| compound | case | theory | remark | DOS within ~0.2 eV of EF [states/eV per atom] |
|---|---|---|---|---|
| InPd₂Ti₂ | (100)-oriented slab, with a thickness of about 11 Å, orientation given in the ordered crystal's own axes | r2SCAN meta-GGA | doubtful: the cells may be in different spin or electronic states, so their differences needn't come from the stated change | 1.059 |
| TaRh | (001) film, about 11 Å thick ({0001} on the underlying hexagonal axes), with Cu for the outermost Rh | r2SCAN meta-GGA | - | 0.963 |